Computed values

Crystal, Case, Method, Remark, Result
the gas-phase dissociative ionization e⁻ + GaMe(NCO) → Ga(NCO) + CH3⁺ + 2 e⁻, -, ωB97M-V//ωB97X-D3(BJ), not checked against measurements, thermochemical threshold energy at 0 K 10.61 eV
bare W(110), "surface W atom (bonded to 10 W, and to F of the adsorbate; 0.1 Å above the adsorbate-free surface's top heavy atom; one of 2 alike) beside adsorbed atomic F, coverage 0.88 per nm²", PBEsol ΔSCF on r²SCAN+rVV10 geometries, "its lab check passed, but had no case like this", "core-level W 4f7/2 binding energy (from the Fermi level, calibrated to one measured line) 31.43 eV; core-level W 4f7/2 binding-energy shift (relative to the substrate's own line) 0.04 eV"